Simulation summary

FeCo3Pd3 (R3m)
functional: MACE-MPA-0 (machine-learned potential)
Voigt–Reuss–Hill shear modulus: 75.57 GPa
Young's modulus (Voigt–Reuss–Hill average): 197.4 GPa
elastic constant C$_{11}$: 284.6 GPa
elastic constant C$_{12}$: 119.3 GPa
elastic constant C$_{13}$: 98.01 GPa
elastic constant C$_{33}$: 328.7 GPa

tetragonal AgPbTeF (P4/nmm)
functional: DFT (PBEsol)
Voigt–Reuss–Hill shear modulus: 21.93 GPa
Young's modulus (Voigt–Reuss–Hill average): 58.60 GPa
elastic constant C$_{11}$: 96.06 GPa
elastic constant C$_{12}$: 46.47 GPa
elastic constant C$_{13}$: 49.11 GPa